When a Zn atom (bonded to 4 O; 3.72 Å from the defect) at interstitial H (charge -1; as H on metal; nearest metals Zn at 1.7 Å, Zn at 1.7 Å, Zn at 2.6 Å, Zn at 2.8 Å and Zn at 3.3 Å) in amorphous InGaZnO4 is calculated with HSE06 on r2SCAN geometries (remark: such values missed their lab check; a learned potential made the glass; usually not the lowest form at this charge; includes a lasting rearrangement of the glass), the quadrupole coupling C_Q of ⁶⁷Zn is 34.1 MHz.
We ran HSE06 on r2SCAN geometries on a Zn atom (bonded to 4 O; to 5 O without the defect; 3.87 Å from the defect) at interstitial H (charge -1; as a hydroxyl; nearest metals Zn at 2.7 Å, Ga at 2.7 Å, Zn at 2.7 Å, In at 2.8 Å and In at 3.0 Å) in amorphous mixed oxide of indium, gallium and zinc in the atomic proportions 4:2:3 (remark: such values missed their lab check; a learned potential made the glass; metals trap two of the electrons, and in HSE06 such forms are almost never as stable as charge +1; includes a lasting rearrangement of the glass) and found that its quadrupole coupling C_Q of ⁶⁷Zn is 16.1 MHz.
When a Zn atom (bonded to 4 O at 1.92 to 2.15 Å) in amorphous In-Ga-Zn oxide (In:Ga:Zn = 1:1:2) (defect-free, quenched sample 5) is calculated with LAK on r2SCAN geometries (remark: such values missed their lab check; a learned potential made the glass), the quadrupole coupling C_Q of ⁶⁷Zn is -23.2 MHz.
We ran r²SCAN on a Zn atom (bonded to 4 O and 1 H; to 4 O without the defect; 1.76 Å from the defect) at interstitial H (charge -1; as H on metal; nearest metals Ga at 1.6 Å, Zn at 1.8 Å, Ga at 3.0 Å, Ga at 3.3 Å and Zn at 3.4 Å) in amorphous mixed oxide of indium, gallium and zinc in the atomic proportions 1:3:2 (remark: such values missed their lab check; a learned potential made the glass; usually not the lowest form at this charge) and found that its quadrupole coupling C_Q of ⁶⁷Zn is -19.8 MHz and its field-gradient asymmetry η is 0.53.
We ran HSE06 on r2SCAN geometries on a Zn atom (bonded to 4 O; 3.78 Å from the defect) at an O vacancy holding two H (charge 0; as two H on metals; the missing O was bonded to 1 Ga and 3 Zn; nearest metals Ga at 1.9 Å, Zn at 2.0 Å, Zn at 2.0 Å, Zn at 2.3 Å and Ga at 3.4 Å) in amorphous In-Ga-Zn oxide (In:Ga:Zn = 1:3:6) (remark: such values missed their lab check; a learned potential made the glass; the sign means little, as η is near 1) and found that its quadrupole coupling C_Q of ⁶⁷Zn is -8.8 MHz.
We ran HSE06 on r2SCAN geometries on a Zn atom (bonded to 4 O; 3.00 Å from the defect) at an O vacancy holding one H (charge -1; as H on metal; the missing O was bonded to 3 In and 1 Zn; nearest metals In at 1.7 Å, Zn at 2.0 Å, Zn at 2.2 Å, Zn at 2.7 Å and Zn at 3.0 Å) in amorphous In-Zn-O with In:Zn = 1:3 (remark: such values missed their lab check; a learned potential made the glass; it may ionize in a larger cell; metals trap two of the electrons, and in HSE06 such forms are almost never as stable as charge +1) and found that its quadrupole coupling C_Q of ⁶⁷Zn is -21.7 MHz.
When a Zn atom (neighbours O at 1.87, 1.91, 1.99 and 2.15 Å; nearest metal Ga at 3.10 Å; 1.85 Å from the defect) at an O vacancy (charge +2; the missing O was bonded to 1 In, 1 Ga and 2 Zn; nearest metals Zn at 1.9 Å, Ga at 2.0 Å, In at 2.0 Å, Zn at 2.7 Å and Zn at 3.7 Å) in amorphous mixed oxide of indium, gallium and zinc in the atomic proportions 2:1:1 is calculated with LAK on r2SCAN geometries (remark: such values missed their lab check; a learned potential made the glass; includes a lasting rearrangement of the glass; the sign means little, as η is near 1), the quadrupole coupling C_Q of ⁶⁷Zn is -24.2 MHz and the field-gradient asymmetry η is 0.90.
We ran r²SCAN on a Zn atom (bonded to 4 O; to 5 O without the defect; 2.54 Å from the defect) at interstitial H (charge -1; as H on metal; nearest metals Ga at 1.5 Å, In at 2.3 Å, Zn at 2.5 Å, Zn at 2.5 Å and Zn at 3.1 Å) in amorphous In-Ga-Zn oxide (In:Ga:Zn = 1:1:4) (remark: such values missed their lab check; a learned potential made the glass; usually not the lowest form at this charge; includes a lasting rearrangement of the glass) and found that its quadrupole coupling C_Q of ⁶⁷Zn is 35.9 MHz and its field-gradient asymmetry η is 0.49.
We ran HSE06 on r2SCAN geometries on a Zn atom (bonded to 4 O at 1.92 to 2.13 Å) in amorphous In-Ga-Zn oxide (In:Ga:Zn = 5:1:3) (defect-free, quenched sample 2) (remark: such values missed their lab check; a learned potential made the glass) and found that its quadrupole coupling C_Q of ⁶⁷Zn is 22.4 MHz.
We ran HSE06 on r2SCAN geometries on a Zn atom (bonded to 5 O; 3.92 Å from the defect) at an O vacancy holding two H (charge +2; as one H on metal and a hydroxyl; the missing O was bonded to 2 In and 2 Zn; nearest metals In at 2.2 Å, In at 2.6 Å, Zn at 2.7 Å, Zn at 3.0 Å and In at 3.8 Å) in amorphous mixed oxide of indium, gallium and zinc in the atomic proportions 2:1:2 (remark: such values missed their lab check; a learned potential made the glass; the structure isn't a minimum in HSE06) and found that its quadrupole coupling C_Q of ⁶⁷Zn is 25.0 MHz.